Simulation summary

HSE06 on r2SCAN geometries run on non-crystalline In–Ga–Zn oxide with [In]:[Ga]:[Zn] = 3:1:1, O atom (bonded to 2 In and 1 Ga; to 3 In and 1 Ga without the defect; 2.03 Å from the defect) at an O vacancy (charge +2; the missing O was bonded to 2 In and 1 Ga; nearest metals Ga at 1.9 Å, In at 2.2 Å, In at 2.2 Å, In at 3.4 Å and In at 3.8 Å) (remark: such values missed their lab check; a learned potential made the glass; includes a lasting rearrangement of the glass) finished: quadrupole coupling C_Q of ¹⁷O = 4.72 MHz
r2SCAN+rVV10 run on OH-terminated α-cristobalite SiO2(101) with 4.9 OH nm⁻² as single silanols, reaction O-AlMe2* + OH → O-AlMe(OH)* + Me (ligand's substitution by a radical; following O-H* + AlMe3 → O-AlMe2* + CH4; the grafted Al is bonded to one O and one OH of the surface), 1.63 nm² cell (remark: so low a frequency is only rough) finished: lower bound on the transition state's imaginary frequency = 71 cm-1
DFT-HSE06 run on diamond-cubic Ge (Fd-3m), substitutional N impurity next to H in an interstitial position, in its lowest form at each charge (remark: unreliable, as a carrier is only weakly bound) finished: slope of the formation energy with tensile biaxial strain in the (001) plane (charge -1, Fermi level at the valence band top) = 32 meV/%, slope of the formation energy with tensile strain under uniaxial stress along [110] (charge -1, Fermi level at the valence band top, minimum over orientations) = -23 meV/%, slope of the formation energy with tensile strain under uniaxial stress along [110] (charge -1, Fermi level at the valence band top, maximum over orientations) = 54 meV/%
PBE0-D3(BJ)/SMD//B3LYP-D4 run on aqueous reaction H13FSi9 (SMILES F[Si]12[SiH2][SiH]3[SiH2][SiH]([SiH2][SiH]1[SiH2]3)[SiH2]2) + H2O → H15FOSi9 (SMILES O[Si]1(F)[SiH2][SiH]2[SiH2][SiH2][SiH2][SiH]([SiH2]2)[SiH2]1), undissociated molecules at 1 mol/L in pure water, no explicit solvent (remark: checked against only a few measurements) finished: Gibbs energy of reaction at 25 °C = -56.8 kJ/mol
r2SCAN with HSE06 band edges run on ordered Hf0.5Zr0.5O2 (P-1), Si replacing Zr, an ordered alloy, in the growth that favours it most, with chemical potentials relative to the elements of -7.11 eV for Si and -9.04 eV for Zr (remark: not checked against measurements) finished: formation energy with Fermi level at valence band top (charge +4) = -0.29 eV, formation energy with Fermi level at valence band top (charge +3) = 0.32 eV, formation energy with Fermi level at valence band top (charge +2) = 0.81 eV, formation energy with Fermi level at valence band top (charge 0) = 2.79 eV, formation energy with Fermi level at valence band top (charge -1) = 7.30 eV, formation energy with Fermi level at valence band top (charge -2) = 12.23 eV
ωB97M-V/SMD//B3LYP-D4 run on aqueous HF + H3O⁺ etch step on an oxidized Ti nitride surface (cluster TiF3-NH2, Ti-N bond broken), 3 further explicit waters, etchant at 1 mol/L, its parts already together, a path on which the metal first binds the new group (remark: this method missed its lab check; the metal has fewer neighbors than in many solids, so may react far more easily than its film; the metal may hold too few waters; ωB97M-V's barriers on metals are below measured ones) finished: gas-phase electronic part of the Gibbs energy barrier at 25 °C = 109.6 kJ/mol, continuum solvation part of the Gibbs energy barrier at 25 °C = -50.3 kJ/mol, zero-point part of the Gibbs energy barrier at 25 °C = 1.3 kJ/mol, thermal enthalpy part of the Gibbs energy barrier at 25 °C = -1.6 kJ/mol, entropic (-TΔS) part of the Gibbs energy barrier at 25 °C = 3.5 kJ/mol
DFT-r2SCAN run on anyuiite (AuPb2) finished: lattice constant a = 7.405 Å, lattice constant c = 5.740 Å; vs experiment: a = 7.32 Å (tI12)
CCSD(T)//PBE0-D3(BJ) run on gas-phase reaction [CdBr2]2 → 2 CdBr2 (remark: not checked against measurements) finished: dissociation enthalpy at 298 K = 87.1 kJ/mol
r2SCAN-D4/SMD//B3LYP-D4 run on aqueous cleavage of the Si-C bond of Si(OH)3-CH2Cl (a cluster model of a low-k film, as made or after a plasma) by water, 3 further explicit waters, in pure water, associative path (remark: this method missed its lab check) finished: Gibbs energy of the reactant complex relative to the separated reactants (25 °C) = 4.0 kJ/mol, Gibbs energy of the intermediate relative to the separated reactants (adduct, 25 °C) = 51.7 kJ/mol, Gibbs energy of the second transition state relative to the separated reactants (Si-C breaks and 2 H transfers, 25 °C) = 155.4 kJ/mol, Gibbs energy of the product complex relative to the separated reactants (25 °C) = -92.9 kJ/mol
LC-ωPBE-D3(BJ)/SMD//B3LYP-D4 run on aqueous cleavage of the Si-Si bond of SiF-Si at a corner of a ten-atom cage cut from silicon and capped with H, as on a (111) face (a cluster model of silicon) by F⁻, 3 further explicit waters, etchant at 1 mol/L, associative path (remark: this method missed its lab check) finished: Gibbs energy of the reactant complex relative to the separated reactants (25 °C) = 36.9 kJ/mol, Gibbs energy of the first intermediate relative to the separated reactants (adduct, 25 °C) = 38.2 kJ/mol, Gibbs energy of the second intermediate relative to the separated reactants (with the bond broken and a new group on the center, 25 °C) = 84.9 kJ/mol, Gibbs energy of the third intermediate relative to the separated reactants (with the bond broken and a new group on the center, 25 °C) = 90.2 kJ/mol, Gibbs energy of the fourth transition state relative to the separated reactants (H transfer, 25 °C) = 86.3 kJ/mol, Gibbs energy of the product complex relative to the separated reactants (25 °C) = -49.1 kJ/mol
RPBE//rev-vdW-DF2 run on the reaction CH2CHN* → CHCHN* + H* on Al/Ni-terminated NiAl(110) (remark: not checked against measurements) finished: reaction energy (each species adsorbed separately) = 0.30 eV
r2SCAN+rVV10 run on bare Ru(0001), dichlorobis(cyclopentadienyl)hafnium adsorbed on a full inhibitor layer of bis(dimethylamino)dimethylsilane (bound by SiMe2(NMe2)2 → SiC6H17N2* + ½ H2; 1.9 per nm²), less one molecule per cell,, 1.57 nm² cell (remark: not checked against measurements) finished: molecular adsorption energy (negative if bound) = -1.23 eV
r2SCAN+rVV10 run on BPSG with an atomic ratio B:P:Si = 3:2:14 (modeled as Si28B6P4O75), one HF molecule, at one cell's lowest site, centred 2.12 Å from the nearest atom of the undisturbed glass, closest contact H to O 1.47 Å, at rest (remark: the glass is a bond-switching model; for the intact gas, which may also react with the glass) finished: harmonic wavenumber of the guest with the glass held still (highest mode) = 2710 cm-1, harmonic wavenumber of the guest with the glass held still (2nd highest mode) = 1030 cm-1, harmonic wavenumber of the guest with the glass held still (3rd highest mode) = 920 cm-1, harmonic wavenumber of the guest with the glass held still (4th highest mode) = 310 cm-1, harmonic wavenumber of the guest with the glass held still (5th highest mode) = 200 cm-1, harmonic wavenumber of the guest with the glass held still (6th highest mode) = 150 cm-1
DD-RSH-CAM run on GeSi3 (P-4m2), Ta on Ge's site, an ordered alloy finished: distance from the Ta atom to its nearest neighbour, Si (charge +1) = 2.46 Å, displacement of the Ta atom from the lattice site (charge +1) = 0.85 Å, distance from the Ta atom to its nearest neighbour, Si (charge 0) = 2.50 Å, displacement of the Ta atom from the lattice site (charge 0) = 0.08 Å, distance from the Ta atom to its nearest neighbour, Si (charge -1) = 2.48 Å, displacement of the Ta atom from the lattice site (charge -1) = 0.03 Å
DD-r2SCAN run on α-Al2O3 (R-3c), interstitial Ir, net spin 0 μB at charge -1 and 1 μB at charge -2 (remark: the same atoms are lower as another defect; one vibration describes it poorly; from an extrapolated curve; such barriers missed their lab check, and real ones can be far lower) finished: Marcus capture barrier (electron capture at charge -1) = 0.05 eV
HSE06 ΔSCF on r2SCAN geometries run on InGaZnO4 (P2/m), Zn antisite on the Ga site next to an O monovacancy, Ga and Zn ordered in rows, charge -1, on the O site with 2 Ga at 1.88 to 2.15 Å and 2 Zn at 1.97 Å, atom: Zn with 4 O at 2.04 to 2.21 Å, part of the defect (remark: such values missed their lab check, which had only other elements) finished: core-level Zn 2p binding-energy shift (relative to the perfect crystal) = -0.52 eV
rev-vdW-DF2 run on P substituting for Co at the coincidence interface of Si-terminated CoSi2(111) with two sheets of graphene, one solute atom per 1.10 nm², matched at 3:7 surface cells, rotated by 10.9°, graphene strained by 0.1% and 0.1% (remark: not checked against measurements; an idealized interface, with no sites tried inside the graphene) finished: segregation energy from a substitutional site in bulk CoSi2 (negative if bound) (most stable site) = -1.31 eV
PBE0-D3(BJ)//ωB97X-D3(BJ) run on gaseous Mo(O)H2, name: dihydridooxomolybdenum (remark: the singlet is spin-contaminated, so the true gap is probably about twice this) finished: electronic energy of the singlet relative to the triplet = 0.34 eV
r2SCAN+rVV10 run on clean MgO(100) with adsorbed HBr, coverage 0.71 per nm², intact (remark: at best metastable, as a reacted form is lower in r2SCAN+rVV10) finished: shortest nonbonded distance from adsorbate Br to surface Mg = 3.56 Å, largest change in Br-H bond length on adsorption = 0.015 Å
DFT-PBEsol run on wurtzite AlN with Zn on 2.08% of the cation sites and O on 2.08% of the anion sites, stress-free, one quasi-random Al47ZnN47O cell, lowest unconstrained path found for polarization reversal in 48 formula units (remark: not checked against measurements) finished: switching barrier = 89.6 meV per formula unit
HSE06 (relaxed in HSE06) run on interstitial H in amorphous Ga2O3, 180-atom sample no. 2, Fermi level at the conduction band minimum, against ½H2 (remark: a learned potential made the glass; the activation energy is too high, to judge by measurements) finished: lowest formation energy plus long-range migration barrier (charge +1) = 1.21 eV
RPBE//r2SCAN+rVV10 run on H-Si(111) surface with each top Si atom singly terminated, etch step (*Si)Ge(OH)3 + HCl(g) → *SiH + GeCl(OH)3(g) (HCl breaking the last Ge-Si back bond), 1.15 nm² cell (remark: r2SCAN+rVV10 missed its lab check on barriers) finished: activation barrier (from the adsorbed state) = 1.89 eV, transition-state energy (relative to the separated reactants) = 1.75 eV, reverse barrier (from the adsorbed products) = 2.06 eV
one-shot HSE06 on r2SCAN+rVV10 orbitals and geometries run on a free-standing (111) film of 5 cation layers cut from polar orthorhombic (Pca21) ZrO2, polar axis c, with 1 NH3 taken up on each face per 46 Å² cell (remark: this method missed its lab check; sensitive to the arrangement of H; the k-mesh can miss a band edge) finished: ionisation energy (from the bulk band edge, polarization's positive face) = 6.09 eV, ionisation energy (from the bulk band edge, polarization's negative face) = 7.50 eV
RPBE on rescaled r2SCAN geometries run on TiN (Fm-3m), free-standing 0.64 nm thick (100) film, 3 atomic layers, with 5.6 Cl atoms/nm² adsorbed in an ordered layer on the top face (remark: this method missed its lab check on elements' work functions) finished: work function (mean of the top and bottom faces) = 4.18 eV